Simulation summary

formula, case, functional, remark, result
AlI on Al/Rh-terminated RhAl(110) in the presence of preadsorbed fluorine (13.8 × 10¹⁴ atoms/cm²), 1.01 nm² cell, RPBE//rev-vdW-DF2, the same calculation in rev-vdW-DF2 missed its lab check on clean surfaces; the surface itself rearranges; the layer rearranges into a lower form than its reference; an adsorbed state may be short-lived; may include a further rebuilding of the surface; the layer is metastable, adsorption energy (negative if bound) -2.80 eV; change in adsorption energy from the clean surface (positive if weaker) -0.11 eV
WF6 adsorbate on a fluorinated wz-ZnO(0001) slab with 5.6 bridging F per nm², "coverage 0.92 per nm², intact", RPBE-D3//r2SCAN+rVV10, "not checked against measurements; the slab has an unscreened polarization field; at best metastable, as a reacted form is lower in r2SCAN+rVV10; a bond of the surface opens", adsorption energy (negative if bound) -0.42 eV
atomic I adsorbed on Ru/Si-terminated CsCl-type RuSi(110) precovered with 7.2 Cl per nm², 0.97 nm² cell, rev-vdW-DF2, "this method missed its lab check on clean surfaces; the layer rearranges into a higher form than its reference, and a lower one may exist", adsorption energy (negative if bound) -2.19 eV; change in adsorption energy from the clean surface (positive if weaker) 0.54 eV
(CH3)3CNH2 adsorbate on Rh(111) with an existing adlayer of 1.9 C5H4Me per nm², 1.57 nm² cell, RPBE//rev-vdW-DF2, the same calculation in rev-vdW-DF2 missed its lab check on clean surfaces, adsorption energy (negative if bound) 0.15 eV
"SiH3(NMe2) adsorbed on Ge(111), with one Cl on each top Ge atom", "coverage 0.80 per nm², intact", HSE06-D3//r2SCAN+rVV10, not checked against measurements, adsorption energy (negative if bound) -0.38 eV
"SiMe2(NMe2)2 adsorbed on hydroxylated β-Ga2O3(010), with 5.8 terminal OH and 5.8 bridging OH per nm²", "coverage 0.73 per nm², intact", rev-vdW-DF2//r2SCAN+rVV10, not checked against measurements, adsorption energy (negative if bound) -0.91 eV
Si2H6 adsorbed on the CH3-precovered Si-terminated TaSi2(10-12) surface (7.9 CH3/nm²), 1.53 nm² cell, r2SCAN+rVV10//rev-vdW-DF2, the same calculation in rev-vdW-DF2 missed its lab check on clean surfaces; the surface itself rearranges; an adsorbed state may be short-lived; it may split as it lands; the layer has a lower arrangement that the search missed, adsorption energy (negative if bound) -0.30 eV
SiH2I2 on the bare AlN(10-10) surface, "coverage 1.08 per nm², intact", HSE06-D3//r2SCAN+rVV10, "not checked against measurements; at best metastable, as a reacted form is lower in r2SCAN+rVV10", adsorption energy (negative if bound) -3.77 eV